Calculated properties

With PBEsol, we obtain for CdAs2O6 (P-31m) (remark: doubtful) a c-axis phonon thermal conductivity κph at T = 300 K of 5.609 W/(m K) and an orientation-averaged phonon thermal conductivity at 300 K for isotopically pure material of 10.65 W/(m K). Calculations on Al2BN3 (I-4m2) with PBEsol (remark: doubtful) yield a c-axis phonon thermal conductivity κph at T = 300 K of 42.00 W/(m K). With PBEsol, we obtain for MgBe2N2 (P-3m1) (+1% uniaxial deformation along [0001]) (remark: doubtful) a c-axis phonon thermal conductivity κph at T = 300 K of 25.74 W/(m K). Calculations on GaInN2 (P3m1) with PBEsol (remark: doubtful) yield a c-axis phonon thermal conductivity κph at T = 300 K of 68.25 W/(m K). With PBEsol, we obtain for GaAlBAs3 (P3m1) (remark: doubtful) a c-axis phonon thermal conductivity κph at T = 300 K of 19.78 W/(m K). In experiments on CuAlO2 (R-3m), the thermal conductivity is 3.5 W/(m K) (delafossite, 298 K, bulk material). With PBEsol, we obtain for delafossite CuAlO2 (R-3m) (remark: doubtful) a c-axis phonon thermal conductivity κph at T = 300 K of 69.85 W/(m K). As measured, ZnTe (F-43m) has a thermal conductivity of 0.18 W/(cm K) (300 K, lattice part). Calculations on wurtzite ZnTe (P63mc) with PBEsol (remark: doubtful) yield a c-axis phonon thermal conductivity κph at T = 300 K of 17.12 W/(m K). Calculations on ScGaN2 (P3m1) with PBEsol (remark: doubtful) yield a c-axis phonon thermal conductivity κph at T = 300 K of 37.30 W/(m K). Calculations on Ge2Si (I41/amd) with PBEsol (remark: doubtful) yield a c-axis phonon thermal conductivity κph at T = 300 K of 37.32 W/(m K) and an orientation-averaged phonon thermal conductivity at 300 K for isotopically pure material of 59.03 W/(m K). Measurements on Ge0.25Si0.75 (alloy, amorphous) find a thermal conductivity of 0.76 W/(m K) (298 K, cross-plane, sputtered film). Calculations on ordered Ge0.25Si0.75 (P3m1) (+0.8% biaxial strain parallel to (0001)) with PBEsol (remark: doubtful) yield a c-axis phonon thermal conductivity κph at T = 300 K of 39.30 W/(m K).